1. MnCoPtNi, (110) film, about 8 Å thick (on the ordered crystal's own axes), with W for the outermost Mn: PBE net spin moment 0.8 μB per atom